Computed values

At the GLLB-SC level, Mg4SeTe3 in Amm2 shows a calculated VBM–CBM gap of 3.87 eV.
At the hybrid DFT (HSE06) level, the (110) surface plane of barium hexafluorosilicate (BaSiF6) in Fm-3m (6.0-Å-thick slab) shows a calculated Eg (direct) of 7.470 eV.
At the M08-HX level, Ge replacing O (Ge_O) in nickel oxide (NiO) in R-3m (1 of 32 replaced) shows a cell spin magnetic moment of 0.000 Bohr magnetons and a largest local spin magnetic moment μ_spin of 1.713 Bohr magnetons.
According to WC, neutral antisite Zn on the Sc sublattice (Zn_Sc) in ScZn2Ge in P4/mmm (simulation box of 32 atoms) has an electronic density of states near the Fermi level (within about 0.4 eV) of 0.345 states/eV per atom.
According to DFT (r2SCAN), Sn replacing In (Sn_In) (14-fold site) in Ca4MgIn3 in R-3m (1 of 12 replaced) has a lattice parameter a of 5.443 Å, a unit cell dimension c of 26.79 Å, an average bond length at the dopant site (14 nearest neighbors) of 3.581 Å and a per-atom volume change ΔV/V0 of -0.347 %.
According to DFT-LDA, the (100) surface of PbSnO3 in C2/m (18.8 Å film) has an electron affinity χ of 4.67 eV.
According to DFT (r2SCAN), Si replacing C (Si_C) (site 1 of 2) in NaLaC2O6 in Pmc21 (1 of 8 replaced) has a lattice parameter a of 5.267 Å, a lattice parameter b of 6.482 Å, a unit cell dimension c of 7.142 Å, an average bond length at the dopant site (3 nearest neighbors) of 1.600 Å and a per-atom volume change ΔV/V0 of 1.878 %.
At the DFT (r2SCAN) level, the (010) surface of La3Pt2NiZnSn2 in Amm2 (6.5 Å film) shows a specific surface energy of 1.02 J/m2.
At the DFT-LDA level, Ba2PtInO6 in Fm-3m shows an electronic density of states near the Fermi level (within about 0.4 eV) of 0.560 states/eV per atom.
According to AM05, a neutral native Zn interstitial (Zn_i) in Cd3Zn2SSe4 in Cm (30 atoms per supercell, pure elements as reference) (remark: doubtful: it includes the strain energy of another functional's geometry) has an energy of formation of 1.99 eV.
When Al2O3 (phase not stated) is measured, the formation enthalpy is -399 kcal/mol. According to PBEsol+D3(BJ), theta-alumina (remark: doubtful: it includes the strain energy of another functional's geometry) has a formation energy of -3.06 eV atom⁻¹.
According to DFT (r2SCAN), the (010) surface plane of BaCu2Al in Pmmn (6.9-Å-thick slab) has an average nearest-neighbor distance ⟨dNN⟩ of 2.605 Å, a slab thickness between the outermost nuclei of 5.505 Å and a shortest interatomic contact of 2.435 Å.
At the hybrid DFT (HSE06) level, a slab model of the (010) surface of IrGa2O6 (~10 Å thick, indexed on the ordered crystal's axes, outermost O replaced by Se) shows an electronic density of states near the Fermi level (within about 0.2 eV) of 0.158 states/eV per atom, a DOS spin polarization near EF of -44.86 % and a largest local spin magnetic moment μ_spin of 0.528 Bohr magnetons.
At the DFT (r2SCAN) level, Cd replacing vanadium (Cd_V) in MgV2O4 in I41/amd (1 of 8 replaced) shows a lattice parameter a of 5.965 Å, a unit cell dimension c of 8.546 Å, an average bond length at the dopant site (6 nearest neighbors) of 2.248 Å and a per-atom volume change ΔV/V0 of 3.419 %.
At the DFT-LDA level, Cl replacing S (Cl_S) in Sr2Fe3O3S2 in Pbam (1 of 8 replaced) (remark: doubtful: it includes the strain energy of another functional's geometry) shows a ΔE_sub of -0.06 eV.
According to SevenNet-l3i5 (machine-learned potential), the (110) surface plane of Mo8Cr in I4/mmm (13.1-Å-thick slab) has a specific surface energy of 2.82 J/m2.
At the N12 level, P replacing Te (P_Te) (site 2 of 5) in Pb5Cd2Se2Te5 in Cm (1 of 15 replaced) (remark: doubtful: it includes the strain energy of another functional's geometry) shows a ΔE_sub of 1.28 eV.
According to DFT (PBEsol), Sn replacing Bi (Sn_Bi) in In2PBi in I-42d (1 of 8 replaced) has a calculated highest occupied to lowest unoccupied eigenvalue gap of 0.000 eV.
According to DFT (PBEsol), Cs2InCrI3Cl3 in Fmm2 (remark: doubtful: the cell and its end members may not have kept one structure) has an excess enthalpy over a mechanical mixture of Fm-3m Cs2InCrCl6 and Fm-3m Cs2InCrI6 of 19.68 meV per atom.
According to WC, Zr3O2 in R-3c (remark: doubtful: it includes the strain energy of another functional's geometry) has a formation energy of -2.24 eV atom⁻¹.
According to DFT-LDA, Ti5Ru3 in P4/mmm has a calculated VBM–CBM gap of 0.00 eV.
At the DFT (r2SCAN) level, the (001) surface plane of Ge5Si in C2/m (hydrogen-terminated film, 10.2 Å thick) shows a surface energy γ relative to the bulk crystal and gas-phase H2 of 0.532 J/m2.
According to hybrid DFT (HSE06), the (010) surface plane of CsRbPdSe2 in Imm2 (15.2-Å-thick slab) has a specific surface energy of 0.38 J/m2.
At the r2SCAN+SOC level, the (010) surface of La2AlSi in Amm2 (4.5 Å film) shows an electron work function of 2.89 eV.